Computed values

Pb6SSe5 in C2/m, No. 12 was studied in TPSS (remark: doubtful: it includes the strain energy of another functional's geometry), where its formation energy equals -0.58 eV/atom.
TiNb2Cr in P4/mmm was studied in PBEsol+SOC, where its density of states within about 0.2 eV of the Fermi energy equals 1.522 states/eV per atom.
Rh5Cu in P4/mmm (at 12 GPa) was studied in PBEsol (remark: without LO-TO splitting), where its highest phonon wavenumber at q = 0 (without LO–TO splitting) equals 284 1/cm.
Within AM05, CoAuSn in I4/mmm, No. 139 is found to have an average volume per atom of 16.7 A^3/atom.
Within PBEsol, chalcopyrite magnesium germanium phosphide (P = 1.5 GPa) is found to have an average volume per atom of 21.5 A^3/atom.
TiNb4AlC2 in P-6m2, No. 187 was studied in PBEsol (remark: without LO-TO splitting), where its highest phonon wavenumber at q = 0 (without LO–TO splitting) equals 644 1/cm.
K2NaAuO in P4/mmm, No. 123 was studied in r²SCAN, where its formation energy equals -0.87 eV/atom.
Within PET-OMAD-S (machine-learned potential), Ti3Mo5 in C2, No. 5 (remark: without LO-TO splitting) is found to have a highest phonon wavenumber at q = 0 (without LO–TO splitting) of 285 1/cm.
Within LC-ωPBE+SOC, Hg4ZnSe2Te3 in R3m, No. 160 (biaxial ε_∥ = -2%, (11-20) plane) is found to have a strain energy of 7.389 meV atom⁻¹ and an average in-plane normal stress (+ tensile, − compressive) of -1.997 GPa.
Be3ZnTe4 in P-43m was studied in GLLB-SC, where its calculated band gap equals 2.77 eV.
Within optB86b-vdW, Pb4SSe2Te in R3m (+3% biaxial strain in the (11-20) plane, other dimensions held) is found to have a calculated E_g (direct) of 0.765 eV.
Within PBEsol, AgGaCl3Br in P1, No. 1 (remark: without LO-TO splitting) is found to have a highest phonon wavenumber at q = 0 (without LO–TO splitting) of 353 1/cm.
CdZn5S4Te2 in P3m1, No. 156 (in the unit cell of MgZn5S4Te2) was studied in HSE06, where its calculated E_g (direct) equals 0.490 eV.
Within PBEsol, Ge3C in C2/m, No. 12 is found to have an aggregate shear-wave velocity V_S of 3.563 km/s and an elastic-constant Debye temperature T_D of 457.4 K.
Hf2PS2 in R-3m was studied in LDA, where its average volume per atom equals 19.2 A^3/atom.
Ba4Zr3PbO12 in Im-3m, No. 229 (+0.8% axial strain in the [111] direction) was studied in r²SCAN, where its average volume per atom equals 15.1 A^3/atom.
alpha-AgGaO2 in R-3m (+1.5% shear strain between [11-20] and [0001]) was studied in PBEsol+D3(BJ), where its calculated E_g (direct) equals 1.933 eV. In experiments on unstrained AgGaO2 (β, cristobalite structure, Pna21), the band gap is 2.18 eV.
ZnSc2InN in P4/mmm, No. 123 was studied in PBEsol, where its average volume per atom equals 16.3 A^3/atom.
VPt2Ni2 in C2/m was studied in SevenNet-0 (machine-learned potential) (remark: doubtful: it relaxed to a cell whose proportions differ from the given one's by over 8%), where its lowest zone-center optical phonon frequency (negative if imaginary) equals 102.5 1/cm.
Within r²SCAN, AuGaSTe in I2_12_12_1, No. 24 is found to have an average volume per atom of 25.5 A^3/atom.
Ge in Cmcm was studied in HSE06, where its calculated E_g (direct) equals 0.829 eV.
C15 TaV2 was studied in HSE06, where its density of states within about 0.2 eV of the Fermi energy equals 1.312 states/eV per atom.
Within PBEsol, RbKZn2Sb2 in P-3m1, No. 164 is found to have a formation energy of -0.36 eV/atom.
Within PBEsol, Nb2Pd3Pt3 in C222, No. 21 is found to have a bulk elastic modulus of 255 GPa.